Computed values

- hydroxylated alpha-Al2O3 (0001) carrying 15.3 × 10¹⁴ bridging OH/cm², band of the O-H stretch of weakly hydrogen-bonded OH bonded to two Al (the higher in wavenumber of 2 such; one mode per cell) at the reacting site after the step O-SiMe3* + Al2Me6 → O-Al2Me5* + SiMe4 (earlier: SiMe3(NMe2) binds at O-H and loses NMe2 as HNMe2), supercell cross-section 1.4 nm²: PBEsol (remark: such values missed their lab check in r2SCAN+rVV10; the product may have lower forms) harmonic wavenumber 3732 cm-1
- ordered Hf0.5Zr0.5O2 [Pc], Si_Hf-V_O associate, polar orthorhombic phase, Hf and Zr in alternate (001) planes, charge +2, at a 3-fold site of O, C1 symmetry, local vibrational mode: the 2nd highest of 2: HSE06 at r2SCAN's lattice (remark: its lab check passed, but had no case like this; may lie within the host's longitudinal optical band) harmonic wavenumber 831 cm-1